Formula  System  Functional  Remark  Result
C-type yttrium oxide  complex of Si incorporated on the Y sublattice and Zr incorporated on the Y sublattice, in its lowest form at each charge  hybrid DFT (HSE06)  the pair may not be bound; its two charges lie on unlike sites or axes; not checked against measurements  (+2/0) defect level above the top of the valence band 4.36 eV; dε(+2/0)/dP, referenced to the VBM 29 meV/GPa; pressure derivative of the (+2/0) level depth below the conduction-band minimum 0 meV/GPa
tungsten diselenide (WSe2)  recoiling Se atom, 2H polytype, bonded to 3 W, 150-atom cell at 0 K, at r2SCAN+rVV10's lattice, kicked about 3° off [000-1], 128° from pointing at a bonded neighbour, on a line that passes 0.2 Å from the W atom 4.9 Å ahead, one trajectory after a recoil of 46.9 eV  r2SCAN molecular dynamics  -  PKA displacement at t = 6.35 fs 0.67 Å; PKA displacement at t = 8.5 fs 0.90 Å; PKA displacement at t = 12.89 fs 1.35 Å; PKA displacement at t = 18.56 fs 1.91 Å; PKA displacement at t = 27.06 fs 2.69 Å; PKA displacement at t = 40.88 fs 3.48 Å
amorphous InGaZnO4 with 6.9 OH per nm²  band of the antisymmetric Si-Cl stretch of Cl bonded to Si (2 modes per cell) at the reacting site after the step O-Si(SiCl3)Cl2* + H2O → O-Si(SiCl3)Cl(OH)* + HCl (earlier: Si2Cl6 binds at O-H and loses Cl as HCl; SiCl3 = trichlorosilyl), 1.2 nm² cell  r2SCAN+rVV10  such values missed their lab check in r2SCAN+rVV10; one small patch, and a learned potential made the glass; the product may have lower forms  minimum harmonic wavenumber among the band's modes 560 cm⁻¹; harmonic wave number of the uppermost mode in the band 587 cm⁻¹; harmonic wavenumber for polarization perpendicular to the surface 585 cm⁻¹; harmonic wavenumber ν̃ probed by an in-plane electric field 575 cm⁻¹
β-Si3N4(0001) (NH2: 6.0 nm⁻², NH: 6.0 nm⁻²)  etch step (*N)2(*NH)Sn(NH2) + HF(g) → (*N)2(*NH)SnF + NH3(g) (HF replacing NH2; Sn in place of the reacting Si atom), 1.50 nm² cell  RPBE//r2SCAN+rVV10  not checked against measurements  ΔE_ads prior to reaction (< 0 when bound) -0.57 eV; E_rxn (non-interacting products minus non-interacting reactants) -0.82 eV; E(adsorbed products) − E(separated reactants) -0.57 eV; energy required to desorb the volatile reaction product -0.25 eV